Q: What does r2SCAN meta-GGA give for Na2Al2Si3O10·3H2O (space group Cc)?
A: The O 2p electron count per atom (filled states) is 5.2 and the centroid of the occupied O 2p PDOS (E_VBM = 0) is -2.58 eV.

Q: What does r2SCAN meta-GGA give for tetragonal La2 Rh4 Sb1 Sn3 (space group #115)?
A: The Sn 5s electron count per atom (filled states) is 1.3, the Sn 5s-band center vs. EF (occupied states) is -7.94 eV, the Sn 5p electron count per atom (filled states) is 2.6, the Sn 5p-band center vs. EF (occupied states) is -3.07 eV, the Sb 5s electron count per atom (filled states) is 1.5 and the Sb 5s-band center vs. EF (occupied states) is -10.24 eV.

Task: estimate the r2SCAN meta-GGA result for V2In (space group I4/mmm).
Answer: V 3d electron count per atom (filled states) 4.0, V 3d-band center vs. EF (occupied states) -1.11 eV, In 5s electron count per atom (filled states) 1.1, In 5s-band center vs. EF (occupied states) -6.06 eV, In 5p electron count per atom (filled states) 2.5 and In 5p-band center vs. EF (occupied states) -2.77 eV

Task: estimate the r2SCAN meta-GGA result for Sr2PtSn3 (space group Fmmm).
Answer: Pt 5d electron count per atom (filled states) 9.3, Pt 5d-band center vs. EF (occupied states) -2.88 eV, Sn 5s electron count per atom (filled states) 1.5, Sn 5s-band center vs. EF (occupied states) -7.53 eV, Sn 5p electron count per atom (filled states) 3.2 and Sn 5p-band center vs. EF (occupied states) -2.44 eV

Task: estimate the r2SCAN+U+rVV10 result for Rb2CuBrCl3 (space group Aea2).
Answer: Rb 4p electron count per atom (filled states) 6.0, centroid of the occupied Rb 4p PDOS (E_VBM = 0) -9.16 eV, Cu 3d electron count per atom (filled states) 9.4, centroid of the occupied Cu 3d PDOS (E_VBM = 0) -3.42 eV, Br 4p electron count per atom (filled states) 5.6 and centroid of the occupied Br 4p PDOS (E_VBM = 0) -1.25 eV

Task: estimate the r2SCAN+U result for Cu3TiCl2F6 (space group P-1).
Answer: Cu 3d electron count per atom (filled states) 9.6, centroid of the occupied Cu 3d PDOS (E_VBM = 0) -2.73 eV, Ti 3d electron count per atom (filled states) 1.7, centroid of the occupied Ti 3d PDOS (E_VBM = 0) -6.26 eV, Cl 3p electron count per atom (filled states) 5.5 and centroid of the occupied Cl 3p PDOS (E_VBM = 0) -3.47 eV

Task: estimate the r2SCAN meta-GGA result for tetragonal Al2 Fe1 Mn1 (space group #139).
Answer: Mn 3d electron count per atom (filled states) 5.8, Mn 3d-band center vs. EF (occupied states) -2.46 eV, Fe 3d electron count per atom (filled states) 6.8, Fe 3d-band center vs. EF (occupied states) -2.48 eV, Al 3p electron count per atom (filled states) 2.5 and Al 3p-band center vs. EF (occupied states) -3.86 eV

Q: What does r2SCAN+rVV10 give for monoclinic C9H10AgNO3 (space group #4)?
A: The N 2p electron count per atom (filled states) is 4.1, the centroid of the occupied N 2p PDOS (E_VBM = 0) is -6.12 eV, the H 1s electron count per atom (filled states) is 0.6 and the centroid of the occupied H 1s PDOS (E_VBM = 0) is -6.42 eV.

Task: estimate the r2SCAN meta-GGA result for Ta3C2 (space group P-3m1).
Answer: Ta 5d electron count per atom (filled states) 3.8, Ta 5d-band center vs. EF (occupied states) -3.58 eV, C 2p electron count per atom (filled states) 3.3 and C 2p-band center vs. EF (occupied states) -5.05 eV

Q: What does r2SCAN meta-GGA give for monoclinic Au2 La6 N1 Pd1 (space group #14)?
A: The Au 5d electron count per atom (filled states) is 9.5, the Au 5d-band center vs. EF (occupied states) is -4.98 eV, the N 2p electron count per atom (filled states) is 3.9 and the N 2p-band center vs. EF (occupied states) is -3.17 eV.

Q: What does r2SCAN+rVV10 give for monoclinic Bi2 Cs3 S6 Tm1 (space group #12)?
A: The Cs 5p electron count per atom (filled states) is 6.0, the centroid of the occupied Cs 5p PDOS (E_VBM = 0) is -8.31 eV, the Tm 5d electron count per atom (filled states) is 1.8, the Bi 6s electron count per atom (filled states) is 2.0, the centroid of the occupied Bi 6s PDOS (E_VBM = 0) is -9.54 eV and the Bi 6p electron count per atom (filled states) is 2.1.

Task: estimate the r2SCAN+rVV10 result for rhombohedral Br8 In3 Pb1 Tl3 (space group #166).
Answer: In 5s electron count per atom (filled states) 1.9, centroid of the occupied In 5s PDOS (E_VBM = 0) -2.69 eV, In 5p electron count per atom (filled states) 0.8, Br 4p electron count per atom (filled states) 5.4 and centroid of the occupied Br 4p PDOS (E_VBM = 0) -2.72 eV